Computed values

| crystal | symmetry | theory | enthalpy of formation [eV atom⁻¹] | observed |
|---|---|---|---|---|
| Bi2Se3 | P-3m1 | r²SCAN+D3(BJ) | -0.43 | Bi2Se3 (R-3m): formation enthalpy -33.5 kcal/mol (298 K, high-temperature calorimetry) |
| In4Se7Sn | P-3m1 | rVV10 | -0.46 | - |
| AgCu | Pm-3m | DFT-LDA | 0.11 | - |
| AuC4CuRb2 | Pmmm | PET-OMat-S (machine-learned potential) | 0.15 | - |
| ordered Rb0.5Na0.5Br | R-3m | DFT (PBEsol) | -1.74 | - |
| MgCdZnSe3 | P63mc | DFT (PBEsol) | -0.79 | - |
| Cs2HgS4Sn | C2 | DFT (PBEsol) | -0.79 | - |
| MgAu2O4 | I41/a | MACE-MPA-0 (machine-learned potential) | -0.92 | - |